First-principles data

When interstitial H in amorphous In2O3 (in cells of 150 atoms) (number of atoms: 150, sample index: 6, Fermi level: CBM, reference: ½H$_{2}$) is calculated with HISS (remark: a learned potential made the glass; the activation energy is too high, to judge by measurements on In-Ga-Zn oxides), the E$_{f}$ + E$_{m}$ (lowest formation energy, long-range migration barrier), q = +1 is -0.02 eV.
When a-In-Sn-O (In:Sn = 5:1) containing an H_i defect (number of atoms: 155, sample index: 5, Fermi level: CBM, reference: ½H$_{2}$) is calculated with DD-PBE0 (remark: a learned potential made the glass; the activation energy is too high, to judge by measurements on In-Ga-Zn oxides), the E$_{f}$ + E$_{m}$ (lowest formation energy, long-range migration barrier), q = +1 is -0.01 eV.